DFT results

Task: estimate the PET-OMAD-S (machine-learned potential) result for In2Al6Sb5As3 [No. 156] (-1.5% biaxial strain parallel to (0001)).
Answer: energy relative to the unstrained cell 4.416 meV/atom and mean in-plane stress, positive in tension -1.716 GPa

Q: What does MS1 give for ZrMoWO8 [No. 8] (uniaxially strained by +0.75% along [010])?
A: The energy relative to the unstrained cell is 0.248 meV/atom and the uniaxial stress, positive in tension is 0.663 GPa.

Q: What does BEEF-vdW give for CdTl4P4Se [No. 160] (uniaxially strained by +2.4% along [1-100])?
A: The energy relative to the unstrained cell is 2.772 meV/atom and the uniaxial stress, positive in tension is 1.311 GPa.

Q: What does PET-OMat-S (machine-learned potential) give for FeNi7B4 [No. 35] ([001]–[010] shear strain: +3%)?
A: The energy relative to the unstrained cell is 2.266 meV/atom and the shear stress is 2.749 GPa.

Q: What does PET-MAD-S 1.6 (machine-learned potential) give for PaRu2In [No. 225] (+0.8% biaxial strain parallel to (001))?
A: The energy relative to the unstrained cell is 1.485 meV/atom and the mean in-plane stress, positive in tension is 1.555 GPa.

Q: What does SCAN give for TaP (tantalum monophosphide) [No. 109] (-3% biaxial strain parallel to (100))?
A: The energy relative to the unstrained cell is 32.34 meV/atom and the mean in-plane stress, positive in tension is -11.18 GPa.

Q: What does MACE-MPA-0 (machine-learned potential) give for Pt2Si (diplatinum silicide) [No. 189] ([1-100]–[11-20] shear strain: +4.5%)?
A: The energy relative to the unstrained cell is 0.234 meV/atom and the shear stress is 0.289 GPa.

Q: What does SevenNet-0 (machine-learned potential) give for matlockite-type gadolinium oxide chloride (uniaxially strained by +1.5% along [001])?
A: The energy relative to the unstrained cell is 0.317 meV/atom and the uniaxial stress, positive in tension is 0.351 GPa.

Task: estimate the DFT (PBEsol) result for RhNiAgIn3 [Amm2] (-2% biaxial strain in the (001) plane) (remark: doubtful).
Answer: energy relative to the unstrained cell 8.903 meV/atom

Q: What does PET-OMat-S (machine-learned potential) give for tetragonal dimolybdenum boride (+1% equibiaxial strain in (001), other strain components zero)?
A: The energy relative to the unstrained cell is 4.698 meV/atom and the mean in-plane stress, positive in tension is 6.004 GPa.

Q: What does DFT (r2SCAN) give for Sn6Ge5Si5 [No. 156] (+2% equibiaxial strain in (0001), other strain components zero)?
A: The energy relative to the unstrained cell is 9.703 meV/atom and the mean in-plane stress, positive in tension is 2.955 GPa.

Q: What does SevenNet-0 (machine-learned potential) give for 21H-carborundum [No. 156] (+2% equibiaxial strain in (0001), other strain components zero)?
A: The energy relative to the unstrained cell is 13.06 meV/atom and the mean in-plane stress, positive in tension is 9.556 GPa.

Task: estimate the PET-MAD-S 1.6 (machine-learned potential) result for epsilon-trinickel nitride (uniaxially strained by -3% along [11-20]).
Answer: energy relative to the unstrained cell 5.230 meV/atom and uniaxial stress, positive in tension -5.755 GPa

Task: estimate the MACE-MPA-0 (machine-learned potential) result for In2AlPAs2 [No. 6] (uniaxially strained by -1% along [001]).
Answer: energy relative to the unstrained cell 0.830 meV/atom and uniaxial stress, positive in tension -1.010 GPa

Task: estimate the DFT (PBEsol) result for TlRbLi2TeSe [No. 6] (+1.5% biaxial strain parallel to (001)).
Answer: energy relative to the unstrained cell 1.442 meV/atom and mean in-plane stress, positive in tension 0.597 GPa

Q: What does SevenNet-0 (machine-learned potential) give for TiCoGe [No. 189] (uniaxially strained by -0.8% along [0001])?
A: The energy relative to the unstrained cell is 0.208 meV/atom and the uniaxial stress, positive in tension is -0.600 GPa.

Task: estimate the DFT (PBEsol) result for CaAuSb [No. 186] (+2.4% equibiaxial strain in (10-10), other strain components zero).
Answer: energy relative to the unstrained cell 10.86 meV/atom and mean in-plane stress, positive in tension 2.900 GPa

Task: estimate the rev-vdW-DF2 result for HfS3 (hafnium trisulphide) [No. 11] (uniaxially strained by +0.5% along [010]).
Answer: energy relative to the unstrained cell 0.201 meV/atom and uniaxial stress, positive in tension 0.728 GPa

Task: estimate the DFT (PBEsol) result for AuCu [No. 221] (-1.2% biaxial strain parallel to (001)) (remark: doubtful: the k-mesh, or the interpolation on it, may be too coarse).
Answer: energy relative to the unstrained cell -1.311 meV/atom

Q: What does SevenNet-0 (machine-learned potential) give for Sc3InO [No. 221] (uniaxially strained by +1.5% along [111])?
A: The energy relative to the unstrained cell is 0.884 meV/atom and the uniaxial stress, positive in tension is 1.115 GPa.

Q: What does PET-OMAD-S (machine-learned potential) give for In2GaAlP4 [No. 160] (-0.8% biaxial strain parallel to (0001))?
A: The energy relative to the unstrained cell is 1.378 meV/atom and the mean in-plane stress, positive in tension is -1.222 GPa.

Task: estimate the rSCAN result for Mg2C3 (dimagnesium tricarbide) [No. 58] (+1% biaxial strain parallel to (001)).
Answer: energy relative to the unstrained cell 1.453 meV/atom and mean in-plane stress, positive in tension 2.137 GPa

Q: What does PET-OMAD-S (machine-learned potential) give for orthorhombic LaTiO3 [Pnma] (+1.6% uniaxial strain along [001])?
A: The energy relative to the unstrained cell is 0.742 meV/atom and the uniaxial stress, positive in tension is 0.975 GPa.

Q: What does PET-OMat-S (machine-learned potential) give for Ni6Cu5Al [Immm] (+2% uniaxial strain along [010])?
A: The energy relative to the unstrained cell is 0.940 meV/atom and the uniaxial stress, positive in tension is 1.425 GPa.